compound	case	method	remark	log10 of the uptake rate on Ru(0001) over that on fluorinated Al2O3 (150 °C)	log10 of the uptake rate on Ru(0001) over that on fluorinated Al2O3 (250 °C)	log10 of the uptake rate on Ru(0001) over that on fluorinated Al2O3 (350 °C)
bare Ru(0001) versus amorphous Al2O3 with 7.2 F per nm²	initial uptake of tricarbonyl(trimethylenemethane)ruthenium with no inhibitor, precursor gas at 10 Pa	transition-state theory on optB88-vdW//r²SCAN+rVV10 (no better than guessing on published processes)	r2SCAN+rVV10 missed its lab check on sticking probabilities; first steps on ideal surfaces, not a film's selectivity; one patch of a glass that a learned potential made; the slab has a lower form; this approach missed its lab check on selectivity; uptake on Ru(0001) may be too high	10.4	9.3	8.6